| Formula | Symmetry | Functional | P-type doping limit above G0W0's valence-band top [eV] | N-type doping limit below G0W0's conduction-band bottom [eV] |
|---|---|---|---|---|
| zinc vanadium nitride (Zn2VN3) | Cmc2_1, No. 36 | r2SCAN for the defects, against the other code's G0W0 band edges | 1.17 | -0.51 |
| CaZnSiO4·H2O | Cc, No. 9 | r2SCAN for the defects, against the other code's G0W0 band edges | 2.67 | 1.69 |
| strontium cadmium oxide (Sr2CdO3) | Immm, No. 71 | r2SCAN for the defects, against the other code's G0W0 band edges | 0.87 | 0.06 |
| orthorhombic bismuth metasilicate | Cmc2_1, No. 36 | r2SCAN for the defects, against the other code's G0W0 band edges | 1.71 | 0.69 |